formula  symmetry  expt.  method  computed energy gap [eV]
CsCl-type thallium(I) bromide  Pm-3m, no. 221  band gap 2.68 eV (CsCl type)  r2SCAN+rVV10  2.18
Rh-Ir-Au compound Rh6Ir3Au  P4/mmm, no. 123  -  DFT (PBEsol)  0.00